DFT results

Formula  Space group  Case  Method  Result
orthorhombic SnCu2Ca2  Immm, orthorhombic  119Sn nuclear gamma resonance (NGR) spectrum  r2SCAN meta-GGA  Sn isomer shift δ (vs. CaSnO3 or SnO2) 1.67 mm/s; Sn quadrupole splitting -0.31 mm/s; tin electric field gradient (Vzz) 3.71 ×10²¹ V/m²; η of the EFG at Sn 0.19
hexagonal SnAl5SrBa4  P-6m2, hexagonal  119Sn nuclear gamma resonance (NGR) spectrum  r2SCAN meta-GGA  Sn isomer shift δ (vs. CaSnO3 or SnO2) 1.91 mm/s; Sn quadrupole splitting 0.01 mm/s
tetragonal SnNi5B  P4/mmm, tetragonal  119Sn nuclear gamma resonance (NGR) spectrum  r2SCAN meta-GGA  Sn isomer shift δ (vs. CaSnO3 or SnO2) 1.31 mm/s; Sn quadrupole splitting -0.04 mm/s; tin electric field gradient (Vzz) 0.48 ×10²¹ V/m²; η of the EFG at Sn 0.00
trigonal SnZr3CN  P-3m1, trigonal  119Sn nuclear gamma resonance (NGR) spectrum  r2SCAN meta-GGA  Sn isomer shift δ (vs. CaSnO3 or SnO2) 2.03 mm/s; Sn quadrupole splitting 2.48 mm/s; tin electric field gradient (Vzz) -29.9 ×10²¹ V/m²; η of the EFG at Sn 0.00
orthorhombic SnErGe  Cmcm, orthorhombic  119Sn nuclear gamma resonance (NGR) spectrum  r2SCAN meta-GGA  Sn isomer shift δ (vs. CaSnO3 or SnO2) 2.07 mm/s; Sn quadrupole splitting 1.39 mm/s; tin electric field gradient (Vzz) -16.7 ×10²¹ V/m²; η of the EFG at Sn 0.13
orthorhombic Sn2Ca5  Cccm, orthorhombic  119Sn nuclear gamma resonance (NGR) spectrum  r2SCAN meta-GGA  Sn isomer shift δ (vs. CaSnO3 or SnO2) 1.81 mm/s; Sn quadrupole splitting 0.21 mm/s; tin electric field gradient (Vzz) -2.40 ×10²¹ V/m²; η of the EFG at Sn 0.44
tetragonal SnSr3S4  I4/mmm, tetragonal  119Sn nuclear gamma resonance (NGR) spectrum  r2SCAN+rVV10  Sn isomer shift δ (vs. CaSnO3 or SnO2) 3.91 mm/s; Sn quadrupole splitting -0.16 mm/s; tin electric field gradient (Vzz) 1.95 ×10²¹ V/m²; η of the EFG at Sn 0.00
monoclinic SnRhBa4  C2/c, monoclinic  119Sn nuclear gamma resonance (NGR) spectrum  r2SCAN meta-GGA  Sn isomer shift δ (vs. CaSnO3 or SnO2) 1.98 mm/s; Sn quadrupole splitting -0.90 mm/s; tin electric field gradient (Vzz) 10.7 ×10²¹ V/m²; η of the EFG at Sn 0.34
cubic SnCoFeTi  F-43m, cubic  119Sn nuclear gamma resonance (NGR) spectrum  r2SCAN meta-GGA  Sn isomer shift δ (vs. CaSnO3 or SnO2) 1.20 mm/s; Sn quadrupole splitting 0.08 mm/s; tin electric field gradient (Vzz) -1.02 ×10²¹ V/m²; η of the EFG at Sn 0.00
CoPdSn4  P4/mmm  119Sn Mössbauer spectrum  r2SCAN meta-GGA  Sn isomer shift δ (vs. CaSnO3 or SnO2) 1.93 mm/s; Sn quadrupole splitting 0.59 mm/s; tin electric field gradient (Vzz) -6.24 ×10²¹ V/m²; η of the EFG at Sn 0.96
orthorhombic SnHf2La  Cmcm, orthorhombic  119Sn nuclear gamma resonance (NGR) spectrum  r2SCAN meta-GGA  Sn isomer shift δ (vs. CaSnO3 or SnO2) 1.79 mm/s; Sn quadrupole splitting -0.13 mm/s; tin electric field gradient (Vzz) 1.52 ×10²¹ V/m²; η of the EFG at Sn 0.04
orthorhombic SnAg3Cl8  C222, orthorhombic  119Sn nuclear gamma resonance (NGR) spectrum  r2SCAN+rVV10  Sn isomer shift δ (vs. CaSnO3 or SnO2) 0.75 mm/s; Sn quadrupole splitting -0.35 mm/s; tin electric field gradient (Vzz) 4.18 ×10²¹ V/m²; η of the EFG at Sn 0.20